the reaction CH3C(O)CHCHCHCH* → CH3C(O)CHCHCHC* + H* on Ru(0001) by harmonic transition-state theory on r2SCAN+rVV10//rev-vdW-DF2 (remark: the same calculation in rev-vdW-DF2 missed its lab check on barriers) -> log10 k_fwd (s⁻¹) at 200 °C 11.4, log10 k_fwd (s⁻¹) at 300 °C 11.7, log10 k_fwd (s⁻¹) at 400 °C 11.9, lg(k_rev/s⁻¹) at 300 °C, site-normalised, unit coverages 8.2
elementary step MoO(C2H5)Cl2* + H* → MoOCl2* + C2H6* on Mo(110) by harmonic transition-state theory on rev-vdW-DF2 (remark: this method missed its lab check on barriers; the saddle is only one stage's, and another may be higher; DFT didn't follow the whole path) -> log10 of the forward rate constant in s⁻¹ at 200 °C, per site at unit coverages -1.9, log10 of the forward rate constant in s⁻¹ at 300 °C, per site at unit coverages 0.7, log10 of the forward rate constant in s⁻¹ at 400 °C, per site at unit coverages 2.5, lg(k_rev/s⁻¹) at 300 °C, site-normalised, unit coverages 4.0
the reaction HCO* → CH* + O* on Si-terminated tetragonal WSi2(112) by harmonic transition-state theory on optB88-vdW//rev-vdW-DF2 (remark: the same calculation in rev-vdW-DF2 missed its lab check on barriers) -> log10 k_fwd (s⁻¹) at 200 °C 5.1, log10 k_fwd (s⁻¹) at 300 °C 6.6, log10 k_fwd (s⁻¹) at 400 °C 7.6
dissociation of adsorbed CH3CCHC(CH3)O into adsorbed CH3CCHCCH3 and O on the Al/Rh-terminated RhAl(110) surface by harmonic transition-state theory on optB88-vdW//rev-vdW-DF2 (remark: the same calculation in rev-vdW-DF2 missed its lab check on barriers) -> log10 k_fwd (s⁻¹) at 200 °C 8.5, log10 k_fwd (s⁻¹) at 300 °C 9.2, log10 k_fwd (s⁻¹) at 400 °C 9.7, lg(k_rev/s⁻¹) at 300 °C, site-normalised, unit coverages 4.4
reaction Al(CH3)2* + CuI* → Al(CH3)2I* + Cu* on the Al-terminated θ-CuAl2(001) surface by harmonic transition-state theory on RPBE//rev-vdW-DF2 -> log10 of the forward rate constant in s⁻¹ at 200 °C, per site at unit coverages 4.1, log10 of the forward rate constant in s⁻¹ at 300 °C, per site at unit coverages 5.5, log10 of the forward rate constant in s⁻¹ at 400 °C, per site at unit coverages 6.5
Rh(CH2CHCH2)(CH2CHCH)* → Rh(CH2CHCH2)* + CH2CHCH* on Rh(211) by harmonic transition-state theory on rev-vdW-DF2 (remark: this method missed its lab check on barriers; the saddle has no imaginary mode on a rigid slab) -> log10 k_fwd (s⁻¹) at 200 °C 9.6, log10 k_fwd (s⁻¹) at 300 °C 10.1, log10 k_fwd (s⁻¹) at 400 °C 10.5, lg(k_rev/s⁻¹) at 300 °C, site-normalised, unit coverages 10.1
CH3C(O)O* → CH2C(O)O* + H* on Co(0001) by harmonic transition-state theory on RPBE//rev-vdW-DF2 -> log10 k_fwd (s⁻¹) at 200 °C -5.0, log10 k_fwd (s⁻¹) at 300 °C -2.1, log10 k_fwd (s⁻¹) at 400 °C 0.0, lg(k_rev/s⁻¹) at 300 °C, site-normalised, unit coverages 7.4
Langmuir–Hinshelwood step H2* + Cl* → HCl* + H* on Co/Si-terminated CoSi2(110) by harmonic transition-state theory on optB88-vdW//rev-vdW-DF2 (remark: the same calculation in rev-vdW-DF2 missed its lab check on barriers) -> log10 of the forward rate constant in s⁻¹ at 200 °C, per site at unit coverages 1.2, log10 of the forward rate constant in s⁻¹ at 300 °C, per site at unit coverages 3.2, log10 of the forward rate constant in s⁻¹ at 400 °C, per site at unit coverages 4.6, lg(k_rev/s⁻¹) at 300 °C, site-normalised, unit coverages 10.4
the reaction MoH(Cp)* → MoH* + (Cp)* on Mo/N-terminated β-Mo2N(001) by harmonic transition-state theory on r2SCAN+rVV10//rev-vdW-DF2 (remark: the same calculation in rev-vdW-DF2 missed its lab check on barriers; only an estimate, as no saddle converged) -> log10 k_fwd (s⁻¹) at 200 °C -3.4, log10 k_fwd (s⁻¹) at 300 °C -0.6, log10 k_fwd (s⁻¹) at 400 °C 1.4, lg(k_rev/s⁻¹) at 300 °C, site-normalised, unit coverages 8.5
C2H2* → 2 CH* on N/Ti-terminated TiN(100) by harmonic transition-state theory on rev-vdW-DF2 (remark: this method missed its lab check on barriers) -> log10 k_fwd (s⁻¹) at 200 °C -2.2, log10 k_fwd (s⁻¹) at 300 °C 0.4, log10 k_fwd (s⁻¹) at 400 °C 2.2, lg(k_rev/s⁻¹) at 300 °C, site-normalised, unit coverages 8.9, log10 of the probability of reaction per surface impingement from the gas at 300 °C -10.7
Br loss from SiHBr3* to give SiHBr2* and Br* on Si-terminated C49-TiSi2(021) (a axis shortest, b axis longest) by harmonic transition-state theory on optB88-vdW//rev-vdW-DF2 (remark: the same calculation in rev-vdW-DF2 missed its lab check on barriers; the saddle is mainly another motion than the bond's breaking; further bonds break past the saddle) -> log10 k_fwd (s⁻¹) at 200 °C 10.4, log10 k_fwd (s⁻¹) at 300 °C 10.7, log10 k_fwd (s⁻¹) at 400 °C 11.0, lg(k_rev/s⁻¹) at 300 °C, site-normalised, unit coverages -0.4, log10 of the probability of reaction per surface impingement from the gas at 300 °C -1.8
surface step SiH3F(ads) → SiH2F(ads) + H(ads) on CsCl-structured RuSi(110) with mixed Ru/Si termination by harmonic transition-state theory on RPBE//rev-vdW-DF2 (remark: it probably has a faster way to split) -> log10 k_fwd (s⁻¹) at 200 °C 9.5, log10 k_fwd (s⁻¹) at 300 °C 10.2, log10 k_fwd (s⁻¹) at 400 °C 10.7, lg(k_rev/s⁻¹) at 300 °C, site-normalised, unit coverages 10.1, log10 of the probability of reaction per surface impingement from the gas at 300 °C 0.0
dissociation of adsorbed AlClF2 into adsorbed AlF2 and Cl on the Al/Ir-terminated IrAl(110) surface by harmonic transition-state theory on RPBE//rev-vdW-DF2 (remark: an earlier saddle may be higher) -> log10 k_fwd (s⁻¹) at 200 °C 6.9, log10 k_fwd (s⁻¹) at 300 °C 7.9, log10 k_fwd (s⁻¹) at 400 °C 8.6, lg(k_rev/s⁻¹) at 300 °C, site-normalised, unit coverages 9.0, log10 of the probability of reaction per surface impingement from the gas at 300 °C 0.0
AlH(CH3)Cl(ads) → Al(CH3)Cl(ads) + H(ads) on Al-terminated RuAl(100) by harmonic transition-state theory on rev-vdW-DF2 (remark: this method missed its lab check on barriers) -> log10 k_fwd (s⁻¹) at 200 °C 3.2, log10 k_fwd (s⁻¹) at 300 °C 5.1, log10 k_fwd (s⁻¹) at 400 °C 6.4, lg(k_rev/s⁻¹) at 300 °C, site-normalised, unit coverages 11.3, log10 of the probability of reaction per surface impingement from the gas at 300 °C 0.0
decomposition of HCHO* into HCO* and H* over Ni/Si-terminated NiSi(010) (lattice constants ordered b < a < c) by harmonic transition-state theory on RPBE//rev-vdW-DF2 -> log10 k_fwd (s⁻¹) at 200 °C 3.5, log10 k_fwd (s⁻¹) at 300 °C 5.1, log10 k_fwd (s⁻¹) at 400 °C 6.3, lg(k_rev/s⁻¹) at 300 °C, site-normalised, unit coverages 8.1, log10 of the probability of reaction per surface impingement from the gas at 300 °C 0.0
reaction Al(CH3)(Cp)* → Al(Cp)* + CH3* on Al/Ni-terminated NiAl(110) by harmonic transition-state theory on r2SCAN+rVV10//rev-vdW-DF2 (remark: the same calculation in rev-vdW-DF2 missed its lab check on barriers) -> log10 k_fwd (s⁻¹) at 200 °C 9.0, log10 k_fwd (s⁻¹) at 300 °C 9.5, log10 k_fwd (s⁻¹) at 400 °C 9.8, lg(k_rev/s⁻¹) at 300 °C, site-normalised, unit coverages 7.5
Ta(cyclo[CCHCHCHCH])(CO)4* → Ta(CO)4* + cyclo[CCHCHCHCH]* on Si-terminated TaSi2(10-12) by harmonic transition-state theory on RPBE//rev-vdW-DF2 (remark: the surface itself rearranges; the barrier may be far too high, as the path may not begin at the reactant's lowest pose) -> log10 k_fwd (s⁻¹) at 200 °C 12.8, log10 k_fwd (s⁻¹) at 300 °C 13.1, log10 k_fwd (s⁻¹) at 400 °C 13.1, lg(k_rev/s⁻¹) at 300 °C, site-normalised, unit coverages 3.6
the reaction BH2OH* → BHOH* + H* on W(110) by harmonic transition-state theory on RPBE//rev-vdW-DF2 -> log10 k_fwd (s⁻¹) at 200 °C 12.6, log10 k_fwd (s⁻¹) at 300 °C 12.8, log10 k_fwd (s⁻¹) at 400 °C 13.0, lg(k_rev/s⁻¹) at 300 °C, site-normalised, unit coverages 8.6, log10 of the probability of reaction per surface impingement from the gas at 300 °C 0.0
surface reaction PO(ads) → O(ads) + P(ads) on Al-terminated Al3Ti(110) by harmonic transition-state theory on r2SCAN+rVV10//rev-vdW-DF2 (remark: the same calculation in rev-vdW-DF2 missed its lab check on barriers; the saddle is mainly another motion than the bond's breaking) -> log10 k_fwd (s⁻¹) at 200 °C 11.7, log10 k_fwd (s⁻¹) at 300 °C 11.9, log10 k_fwd (s⁻¹) at 400 °C 12.0, lg(k_rev/s⁻¹) at 300 °C, site-normalised, unit coverages -3.6
elementary step CH3N(CH)CH2CN(CH3)CH3* + O* → CH3N(C)CH2CN(CH3)CH3* + OH* on Ni(111) by harmonic transition-state theory on r2SCAN+rVV10//rev-vdW-DF2 (remark: the same calculation in rev-vdW-DF2 missed its lab check on barriers; a lower path, on which other bonds change too, may exist) -> log10 of the forward rate constant in s⁻¹ at 200 °C, per site at unit coverages 3.1, log10 of the forward rate constant in s⁻¹ at 300 °C, per site at unit coverages 5.0, log10 of the forward rate constant in s⁻¹ at 400 °C, per site at unit coverages 6.3, lg(k_rev/s⁻¹) at 300 °C, site-normalised, unit coverages 0.9
Al(C2H5)* + H* → C2H6* + Al* on Al3Ta(110) (Al termination) by harmonic transition-state theory on rev-vdW-DF2 (remark: this method missed its lab check on barriers; a lower minimum lies just before the saddle) -> log10 of the forward rate constant in s⁻¹ at 200 °C, per site at unit coverages -0.3, log10 of the forward rate constant in s⁻¹ at 300 °C, per site at unit coverages 2.0, log10 of the forward rate constant in s⁻¹ at 400 °C, per site at unit coverages 3.6
reaction AlBr* + H* → Al* + HBr* on Al-terminated γ-TiAl(110) by harmonic transition-state theory on rev-vdW-DF2 (remark: this method missed its lab check on barriers; only an estimate, as no saddle converged) -> log10 of the forward rate constant in s⁻¹ at 200 °C, per site at unit coverages -12.9, log10 of the forward rate constant in s⁻¹ at 300 °C, per site at unit coverages -8.3, log10 of the forward rate constant in s⁻¹ at 400 °C, per site at unit coverages -5.0, lg(k_rev/s⁻¹) at 300 °C, site-normalised, unit coverages 12.3
RhH(PF3)2(ads) → Rh(PF3)2(ads) + H(ads) on Si-terminated RhSi(011) (MnP type, axes b < a < c) by harmonic transition-state theory on optB88-vdW//rev-vdW-DF2 (remark: the same calculation in rev-vdW-DF2 missed its lab check on barriers) -> log10 k_fwd (s⁻¹) at 200 °C 9.2, log10 k_fwd (s⁻¹) at 300 °C 10.0, log10 k_fwd (s⁻¹) at 400 °C 10.5, lg(k_rev/s⁻¹) at 300 °C, site-normalised, unit coverages 8.7
the reaction BHOC(CF3)(CHC(CF3)(O))* → hfac* + BH* on Ir(211), hfac: hexafluoroacetylacetonate by harmonic transition-state theory on r2SCAN+rVV10//rev-vdW-DF2 (remark: the same calculation in rev-vdW-DF2 missed its lab check on barriers) -> log10 k_fwd (s⁻¹) at 200 °C 3.4, log10 k_fwd (s⁻¹) at 300 °C 5.1, log10 k_fwd (s⁻¹) at 400 °C 6.3, lg(k_rev/s⁻¹) at 300 °C, site-normalised, unit coverages 0.6
dissociation of adsorbed AlF2I into adsorbed AlFI and F on the Al/Co-terminated CoAl(110) surface by harmonic transition-state theory on optB88-vdW//rev-vdW-DF2 (remark: the same calculation in rev-vdW-DF2 missed its lab check on barriers; a pose with a barely broken bond is lower) -> log10 k_fwd (s⁻¹) at 200 °C 6.3, log10 k_fwd (s⁻¹) at 300 °C 7.5, log10 k_fwd (s⁻¹) at 400 °C 8.3
reaction Zr(Cp)* → Zr* + (Cp)* on Si-terminated ZrSi2(021) (axes c < a < b) by harmonic transition-state theory on rev-vdW-DF2 (remark: this method missed its lab check on barriers; the saddle has no imaginary mode on a rigid slab; the surface itself rearranges; DFT didn't follow the whole path) -> log10 k_fwd (s⁻¹) at 200 °C -19.2, log10 k_fwd (s⁻¹) at 300 °C -13.7, log10 k_fwd (s⁻¹) at 400 °C -9.9, lg(k_rev/s⁻¹) at 300 °C, site-normalised, unit coverages 2.8
reaction between surface-bound NH3 and one fluorine adatom to give NH2 and HF, both adsorbed, on the N-terminated (10-11) face of epsilon-phase TaN by harmonic transition-state theory on r2SCAN+rVV10//rev-vdW-DF2 (remark: the same calculation in rev-vdW-DF2 missed its lab check on barriers; the saddle has no imaginary mode on a rigid slab; a reactant or product has no intact minimum) -> log10 of the forward rate constant in s⁻¹ at 200 °C, per site at unit coverages -9.8, log10 of the forward rate constant in s⁻¹ at 300 °C, per site at unit coverages -5.9, log10 of the forward rate constant in s⁻¹ at 400 °C, per site at unit coverages -3.2
SiF4(ads) → SiF3(ads) + F(ads) on Si-terminated Mo3Si(110) by harmonic transition-state theory on rev-vdW-DF2 (remark: this method missed its lab check on barriers) -> log10 k_fwd (s⁻¹) at 200 °C 5.0, log10 k_fwd (s⁻¹) at 300 °C 6.1, log10 k_fwd (s⁻¹) at 400 °C 7.0, lg(k_rev/s⁻¹) at 300 °C, site-normalised, unit coverages 2.5, log10 of the probability of reaction per surface impingement from the gas at 300 °C -7.1
reaction NbH2(Cp)* → NbH(Cp)* + H* on Si-terminated NbSi2(10-12) by harmonic transition-state theory on optB88-vdW//rev-vdW-DF2 (remark: the same calculation in rev-vdW-DF2 missed its lab check on barriers; the surface itself rearranges) -> log10 k_fwd (s⁻¹) at 200 °C 10.4, log10 k_fwd (s⁻¹) at 300 °C 10.9, log10 k_fwd (s⁻¹) at 400 °C 11.3